Simulation summary

When neutral H at an interstitial site in Mg2Ba2Sb3 (P-1) (28-atom simulation cell) is calculated with r²SCAN+D4, the net spin magnetization integrated over the cell is 1 μ_B and the max. atomic spin moment m_s is 0.181 μ_B.
We ran SCAN+rVV10 on Bi-site Si (site 2 of 2) in Bi2ScLaO6 (R3) (1 in every 6 substituted) (remark: doubtful) and found that its net spin magnetization integrated over the cell is 0.125 μ_B and its max. atomic spin moment m_s is 0.009 μ_B.
We ran r²SCAN on Hg-site Cu in Zn2HgCdSe4 (Pm) (1 in every 4 substituted) (remark: doubtful: the moment doesn't fit the electron count, so bands are partly filled on this k-mesh) and found that its net spin magnetization integrated over the cell is 0.852 μ_B and its max. atomic spin moment m_s is 0.256 μ_B.
When O-site N (6-fold site) in Ca4O3F2 (C2/m) (1 in every 9 substituted) is calculated with r²SCAN+D3(BJ)-ATM, the net spin magnetization integrated over the cell is 1 μ_B and the max. atomic spin moment m_s is 0.806 μ_B.
We ran BEEF-vdW on a neutral missing Se atom (next to 1 Mo and 2 Nb) in a sheet of Mo2NbSe6 (27-atom simulation cell) and found that its net spin magnetization integrated over the cell is 1.015 μ_B and its max. atomic spin moment m_s is 0.217 μ_B.
When Ni substituting for Zn in zinc-blende ZnSe (F-43m) (12.5% Ni) is calculated with AK13, the net spin magnetization integrated over the cell is 2 μ_B and the max. atomic spin moment m_s is 1.313 μ_B.
When vanadium-site W in tetragonal scheelite VBiO4 (I41/a) (1 in every 4 substituted) is calculated with optB88-vdW, the net spin magnetization integrated over the cell is 1 μ_B and the max. atomic spin moment m_s is 0.345 μ_B.
We ran GGA-PBEsol on C substituting for N (site 1 of 4) in Sc6GaN7 (I4/mmm) (14.3% C) (remark: doubtful) and found that its net spin magnetization integrated over the cell is 0.133 μ_B and its max. atomic spin moment m_s is 0.070 μ_B.
When neutral Cu at an interstitial site in melilite-type MnSr2Si2O7 (48-atom simulation cell) is calculated with r²SCAN+rVV10, the net spin magnetization integrated over the cell is 19 μ_B and the max. atomic spin moment m_s is 4.192 μ_B.
We ran GGA-PBEsol on F substituting for O in LiNO3 (C2/c) (1 in 18) (remark: doubtful: it relaxed to a cell whose proportions differ from the given one's by over 8%) and found that its net spin magnetization integrated over the cell is 1 μ_B and its max. atomic spin moment m_s is 0.317 μ_B.
When Sn-site Bi in cubic antiperovskite SnCa3O (doped with 12.5% bismuth) is calculated with r²SCAN (remark: doubtful), the net spin magnetization integrated over the cell is 0.498 μ_B and the max. atomic spin moment m_s is 0.009 μ_B.
When Si-site Nb (site 1 of 2) in SiO2 (C2/c) (1 in every 18 substituted) is calculated with r²SCAN+rVV10, the net spin magnetization integrated over the cell is 1 μ_B and the max. atomic spin moment m_s is 0.465 μ_B.
When Zn substituting for Cu (site 2 of 3) in Ag3Cu3P2S8 (P1) (1 in 6) is calculated with r²SCAN+rVV10, the net spin magnetization integrated over the cell is 1 μ_B and the max. atomic spin moment m_s is 0.218 μ_B.
We ran r²SCAN on Te-site Bi in Cs2TeOF4 (Cmcm) (1 in every 4 substituted) and found that its net spin magnetization integrated over the cell is 1 μ_B and its max. atomic spin moment m_s is 0.887 μ_B.
We ran r²SCAN on a neutral missing In atom in InNi2Co2Sb (P-6m2) (36-atom simulation cell) (remark: not the ground state; doubtful) and found that its net spin magnetization integrated over the cell is 19.85 μ_B.
We ran r²SCAN on neutral Li at an interstitial site in Nb2LuLaO8 (P2) (24-atom simulation cell) and found that its net spin magnetization integrated over the cell is 1 μ_B and its max. atomic spin moment m_s is 0.195 μ_B.
We ran GGA-PBEsol on Cu substituting for Mg in Mg2GaPN4 (Pmn21) (12.5% Cu) and found that its net spin magnetization integrated over the cell is 1 μ_B and its max. atomic spin moment m_s is 0.386 μ_B.
We ran GGA-PBEsol on Ti-site In in SnTi2O6 (P-31m) (1 in every 6 substituted) (remark: doubtful: the k-mesh, or the interpolation on it, may be too coarse) and found that its net spin magnetization integrated over the cell is 0.927 μ_B and its max. atomic spin moment m_s is 0.072 μ_B.
We ran GGA-PBEsol on Sr-site Ag in TiSrBaS4 (P21/m) (1 in every 4 substituted) and found that its net spin magnetization integrated over the cell is 0.998 μ_B and its max. atomic spin moment m_s is 0.182 μ_B.
We ran DFT-LDA on Ga-site Cd (4-fold site) in Ga2Ca2O5 (Ima2) (doped with 12.5% cadmium) (remark: doubtful: the moment doesn't fit the electron count, so bands are partly filled on this k-mesh) and found that its net spin magnetization integrated over the cell is 0.670 μ_B and its max. atomic spin moment m_s is 0.127 μ_B.
When a neutral Te vacancy (site 3 of 4) in Mo3VTe8 (P-6m2) (36-atom cell) is calculated with rVV10, the net spin magnetization integrated over the cell is 4.97 μ_B and the max. atomic spin moment m_s is 1.014 μ_B.
When Mn substituting for Cu in CuInTe2 (I-42d) (1 in 10) is calculated with DFT-LDA (remark: doubtful: the moment doesn't fit the electron count, so bands are partly filled on this k-mesh), the net spin magnetization integrated over the cell is 4.685 μ_B and the max. atomic spin moment m_s is 4.205 μ_B.
We ran rVV10 on Nb-site Mo in NbOBrI2 (C2/m) (1 in every 6 substituted) and found that its net spin magnetization integrated over the cell is 1 μ_B.
We ran Hartree-Fock on N-site C (site 3 of 7) in InSc5YN7 (Cm) (1 in every 28 substituted) (remark: doubtful: a missing or small moment may come from starting with too little spin, or none) and found that its net spin magnetization integrated over the cell is 0.000 μ_B and its max. atomic spin moment m_s is 0.000 μ_B.
When Te-site Bi in AgSrTeF (P4/nmm) (1 in every 8 substituted) is calculated with RS-DDH (remark: doubtful), the net spin magnetization integrated over the cell is 1 μ_B.
We ran r²SCAN on Ge-site Zn (site 2 of 2) in Co2GeSi (R3) (1 in every 8 substituted) (remark: doubtful: the moment doesn't fit the electron count, so bands are partly filled on this k-mesh) and found that its net spin magnetization integrated over the cell is 3.838 μ_B and its max. atomic spin moment m_s is 0.839 μ_B.
We ran GGA-PBEsol on Nb-site Sc in layered NbLiO2 (1 in every 8 substituted) (remark: doubtful) and found that its net spin magnetization integrated over the cell is 0.119 μ_B and its max. atomic spin moment m_s is 0.011 μ_B.
We ran DFT-LDA on a neutral Ga vacancy (site 1 of 2) in Ga2Al3P2Sb3 (R3m) (40-atom cell) (remark: doubtful) and found that its net spin magnetization integrated over the cell is 0.003 μ_B and its max. atomic spin moment m_s is 0.001 μ_B.
We ran GGA-PBEsol on a neutral Bi antisite on the Mo site in BiMoF6 (R-3) (32-atom simulation cell) and found that its net spin magnetization integrated over the cell is 9 μ_B and its max. atomic spin moment m_s is 1.894 μ_B.
We ran BEEF-vdW on a neutral In antisite on the Ti site (next to 4 In and 4 Ti) in InTi3 (Fm-3m) (32-atom simulation cell) (remark: doubtful) and found that its net spin magnetization integrated over the cell is 17.59 μ_B.
We ran DFT-LDA on Ga-site Pt in α-Ga2O3 (1 in every 16 substituted) and found that its net spin magnetization integrated over the cell is 0.926 μ_B and its max. atomic spin moment m_s is 0.529 μ_B.
We ran v2-sregTM on Sb-site Re (5-fold site) in stibnite Sb2S3 (Pnma) (1 in every 16 substituted) and found that its net spin magnetization integrated over the cell is 2.025 μ_B and its max. atomic spin moment m_s is 1.353 μ_B.